When NbSi3C4 in P3m1, No. 156 is calculated with LDA, the density of electronic states g(E) within roughly 0.4 eV on either side of the Fermi level is 0.316 states/eV per atom.

When neutral antisite copper on the tungsten sublattice (Cu_W) in WCu in P4/mmm, No. 123 (-3% biaxial (001) strain, 32-atom supercell, W-rich conditions) is calculated with MACE-MPA-0 (machine-learned potential), the E_f is -0.98 eV.

When MgIn3 in Pm-3m is calculated with PBEsol+D3(BJ), the density of electronic states g(E) within roughly 0.2 eV on either side of the Fermi level is 0.418 states/eV per atom and the average band velocity magnitude at EF is 12.20 10⁵ m/s.

We ran LDA on a sheet of NbWS4 in Cm (1 layer) and found that its work function Φ is 6.12 eV.

When LuSc3Ga2Al2O12 in R3, No. 146 is calculated with PBEsol (remark: doubtful: it includes the strain energy of another functional's geometry), the heat of formation is -3.07 eV/atom.

We ran r2SCAN+D3(BJ) on a nanosheet of SiH in P-3m1, No. 164 (N = 2 layers) (remark: doubtful) and found that its avg. interlayer spacing is 4.964 angstrom.

When the (11-20) surface of InAl2Sb3 in P3m1, No. 156 (8.8-Å-thick slab) is calculated with HSEsol, the VBM depth below vacuum is 5.25 eV.

We ran PBEsol on the (001) surface of HgSb4 in P21/c, No. 14 (9.5-Å-thick slab) (remark: doubtful: it includes the strain energy of another functional's geometry) and found that its E_surf is 0.43 J m⁻².

When YNbO4 in P21 is calculated with SevenNet-l3i5 (machine-learned potential) (remark: without LO-TO splitting), the maximum zone-center phonon frequency (no LO-TO splitting) is 726 cm^-1. When YNbO4 (M fergusonite (monoclinic), C2/c) is measured, the highest zone-centre phonon is 815 cm⁻¹ (powder, Raman-active modes only, Raman spectroscopy).

We ran PBE on the (111) surface of vacancy-ordered double perovskite Rb2TeCl6 (12.2-Å-thick slab) and found that its average nearest-neighbor distance is 2.787 angstrom, its separation of the film's two opposite outermost atomic planes is 9.065 angstrom and its minimum interatomic distance is 2.546 angstrom.

We ran r2SCAN+D3(BJ) on a nanosheet of GaTeCl in Pnnm, No. 58 (number of layers: 1) and found that its average nearest-neighbor distance is 2.325 angstrom, its height difference Δz between the highest and lowest atoms is 5.235 angstrom, its lattice constant a is 4.100 angstrom and its b-axis lattice constant is 5.831 angstrom.

When Hg4ZnTe5 in Imm2, No. 44 is calculated with LDA (remark: without LO-TO splitting), the maximum zone-center phonon frequency (no LO-TO splitting) is 182 cm^-1.

We ran LDA on Ru2CoNiAl4 in Cmmm and found that its density of electronic states g(E) within roughly 0.4 eV on either side of the Fermi level is 0.515 states/eV per atom.

We ran HSE06@PBE on the (010) surface of AlGaPAs in Pmc21, No. 26 (6.8-Å-thick slab) and found that its VBM depth below vacuum is 5.56 eV.

We ran r²SCAN on Li2CrO3 in Cc, No. 9 (remark: doubtful: it includes the strain energy of another functional's geometry) and found that its heat of formation is -2.23 eV/atom.

We ran r2SCAN+D3(BJ)-ATM on the (100) surface of InGaAl2N4 in I-4 (11.4 Å film) and found that its VBM depth below vacuum is 5.05 eV.

When the (11-20) surface of AlN (9.4-Å-thick slab) is calculated with PBEsol, the calculated bandgap energy is 2.94 eV. As measured, bulk AlN (2H, P63mc) has a band gap of 6.2 eV (300 K).

When the (111) surface of NiCu2 in Fm-3m (19.0 Å film) is calculated with PBE, the E_surf is 1.03 J m⁻².

We ran r²SCAN on the (100) surface of SnBi in I-4m2, No. 119 (9.3-Å-thick slab) and found that its density of electronic states g(E) within roughly 0.2 eV on either side of the Fermi level is 0.457 states/eV per atom.

When YInSi2O7 in C2, No. 5 is calculated with optB88-vdW, the heat of formation is -2.90 eV/atom.

We ran PW91 on a (100) thin film of GaSn (approximately 11 Å thick) and found that its density of electronic states g(E) within roughly 0.2 eV on either side of the Fermi level is 0.501 states/eV per atom.

We ran rSCAN on the (010) surface of HfSiO4 in Cmmm, No. 65 (13.1-Å-thick slab) and found that its VBM depth below vacuum is 7.57 eV.

When Li substituting for Mg (next to 3 Bi and 3 Sb) in Mg3SbBi in P3m1 (under -0.8% of biaxial strain in the (0001) plane, 1 in 18) is calculated with PBE+D3(BJ), the calculated energy gap between occupied and unoccupied states is 0.000 eV.

We ran PBE on bismuth incorporated on the titanium sublattice (Bi_Ti) (site 3 of 3) in Hf2Ti5N7 in P-1, No. 2 (sublattice concentration 1/10) and found that its density of electronic states g(E) within roughly 0.4 eV on either side of the Fermi level is 0.366 states/eV per atom.